First-principles data

ordered Cd0.8Hg0.2Te [I-4m2, #119] was studied in r2SCAN meta-GGA, where its hole mass (harmonic mean over directions) equals 0.162 m_e.

Within GGA-PBEsol, Na4ZnMgSi2Se8 [Amm2, #38] (remark: doubtful) is found to have a hole mass (harmonic mean over directions) of 1.007 m_e.

Within r2SCAN+D3(BJ)-ATM, a two-dimensional (2D) nanosheet of Sn4GeS4Se6 [Cm, #8] (1L) is found to have a hole mass (harmonic mean over directions) of 0.345 m_e.

LiNbO3-type ZnGeO3 [R3c, #161] was studied in GGA-PBEsol, where its hole mass (harmonic mean over directions) equals 2.453 m_e.

CoAuNa2O4 [Amm2, #38] was studied in r2SCAN meta-GGA (remark: not the ground state; doubtful), where its hole mass (harmonic mean over directions) equals 2.559 m_e.

Within r2SCAN+D3(BJ), Ra3BaF8 [Pm-3m, #221] is found to have a hole mass (harmonic mean over directions) of 3.285 m_e, a highest zone-centre vibration of the computed cell of 310.4 cm⁻¹ and an energy of mixing from RaF2 and BaF2 in the Fm-3m structure of 2.242 meV/atom.

Within TM, Al3GaP2Sb2 [Cm, #8] is found to have a hole mass (harmonic mean over directions) of 0.211 m_e.

Within r2SCAN meta-GGA, BaSb2Ga2O7 [R32] is found to have a hole mass (harmonic mean over directions) of 1.349 m_e.

Within TM, Ti2HfSiO8 [Imm2, #44] is found to have a hole mass (harmonic mean over directions) of 1.889 m_e.

Within PBEsol+D3, Ba3SrO8 [Immm] (remark: doubtful) is found to have a hole mass (harmonic mean over directions) of 2.909 m_e.

Within HISS, Sr2Pb4Te3Se3 [C2/m] is found to have a hole mass (harmonic mean over directions) of 0.235 m_e and an energy of mixing from SrPb2Te3 and SrPb2Se3 in the P-3m1 structure of 23.61 meV/atom.

Within r2SCAN meta-GGA, ScAsTe [Pnma, #62] is found to have a hole mass (harmonic mean over directions) of 0.355 m_e.

PtGaS [P21] was studied in r2SCAN+SOC, where its hole mass (harmonic mean over directions) equals 0.289 m_e.

Within rev-vdW-DF2, Sn5Mg3O8 [Cmm2, #35] is found to have a hole mass (harmonic mean over directions) of 0.656 m_e.

ZnGeP2 [C2, #5] was studied in r2SCAN meta-GGA, where its hole mass (harmonic mean over directions) equals 0.195 m_e, its shear modulus (Hill average) equals 55.11 GPa, its Young's modulus (Hill average) equals 135.9 GPa, its Poisson's ratio (Hill average) equals 0.233, its longitudinal speed of sound in a polycrystal equals 6.154 km/s and its transverse speed of sound in a polycrystal equals 3.631 km/s. Measurements on ZnGeP2 (chalcopyrite, I-42d) find a hole mass of 0.5 m_e.

Within GGA-PBEsol, PdRb2F3Cl [Amm2, #38] (remark: doubtful) is found to have a hole mass (harmonic mean over directions) of 1.979 m_e.

Hg3BeS4 [P-43m, #215] was studied in revTPSS, where its hole mass (harmonic mean over directions) equals 0.893 m_e.

Within rVV10, a two-dimensional (2D) nanosheet of Ga6Se5S [Cm, #8] (2-layer slab) (remark: doubtful) is found to have a hole mass (harmonic mean over directions) of 2.304 m_e.

ordered WSe1.75S0.25 [Cm, #8] was studied in rev-vdW-DF2, where its hole mass (harmonic mean over directions) equals 0.882 m_e and its energy of mixing from WSe2 and WS2 in the P63/mmc structure equals 2.385 meV/atom.

BaNiO2 [P3121] was studied in LDA+U, where its hole mass (harmonic mean over directions) equals 1.843 m_e and its largest spin moment on one atom equals 1.663 μB.

Within r2SCAN meta-GGA, Zn2As2O7 [P-1, #2] is found to have a hole mass (harmonic mean over directions) of 2.126 m_e.

Mg4K2Cs2SbAs3 [I4mm, #107] was studied in DFT-LDA, where its hole mass (harmonic mean over directions) equals 0.566 m_e.

Within PBEsol+D3(BJ), CsKRb2Ca4As4 [I4mm] is found to have a hole mass (harmonic mean over directions) of 1.035 m_e and an energy of mixing from CsRbCa2As2 and KRbCa2As2 in the P4mm structure of 0.210 meV/atom.

Within rVV10, a two-dimensional (2D) nanosheet of ordered GaTe0.5S0.5 [P63mc, #186] (1L) is found to have a hole mass (harmonic mean over directions) of 0.176 m_e.